PBEsol run on tetragonal ZnAg2SiS4 (I-4, #82) finished: static dielectric constant ε0 = 9.4